DFT results

Q: What does SCAN+rVV10 give for CrMo2Co5 (space group Cmmm) (remark: doubtful: it includes the strain energy of another functional's geometry)?
A: The formation energy is 0.14 eV/atom.

Q: What does DFT-PBEsol give for ZrTa2 (space group P6_3/mmc)?
A: The bulk modulus is 165 GPa.

Task: estimate the DFT (LDA) result for Sr4Ag (space group Fdd2).
Answer: density of states within about 0.2 eV of the Fermi level 0.892 states/eV per atom

Q: What does OFR2 give for a neutral Te-on-In antisite (site 2 of 2) in BiIn2SbTe6 (space group Cm) (30-atom cell, from the pure elements) (remark: doubtful: it includes the strain energy of another functional's geometry)?
A: The formation energy is 1.39 eV.